Calculated properties

free-standing h-BN monolayer with one HCl molecule on it and a four-atom pore (one N and its three neighbours removed) whose 6 edge atoms are replaced by O, at the saddle point for passage through the sheet by HSE06-D3(BJ) on r²SCAN+rVV10 geometries → calculated occupied–unoccupied gap at the Brillouin-zone centre (68-atom periodic sheet) 5.10 eV
wurtzite GaN co-doped with Mg (16.7% of cation sites) and Zr (16.7% of cation sites), (0001)-oriented film at -2% biaxial strain, single Ga32Mg8Zr8N48 special quasirandom structure by r²SCAN+rVV10 → V per cation 23.81 Å³, axial ratio c/a 1.646, mean internal coordinate u 0.3763, (σxx + σyy)/2 with z along the plane normal, tensile positive -6.7 GPa
the gas-phase ligand exchange ZrF4 + BH3 → ZrHF3 + BH2F by ωB97X-D3(BJ) → reacting Zr-F bond length in reactant 1 1.90 angstrom, Zr–F Mayer bond order in the first reactant (reacting bond) 0.92, first reactant's Hirshfeld charge on zirconium 1.06 e, second reactant's reacting B–H bond length 1.20 angstrom, BO_Mayer(B–H) of the reacting bond in reactant 2 0.98, Hirshfeld charge on B in the second reactant 0.18 e
polar o-phase (Pca21) HfO2 (001) film with 6 layers of metal ions and vacuum on both sides, polar axis ∥ c, 1×2 cell (52 Å²), F⁻ added on the (+) face and O→F substitution on the (−) face, 1 each per cell by r²SCAN+rVV10 (remark: not checked against measurements; includes the effect of the field from its faces' net charge) → surface excess energy per unit area, averaged over the top and bottom surfaces and referenced to the crystal and free HF and H2O at 0 K 1.846 J m-2, E_rel w.r.t. bulk monoclinic P21/c, HF(g) and H2O(g) at 0 K 547.9 meV per cation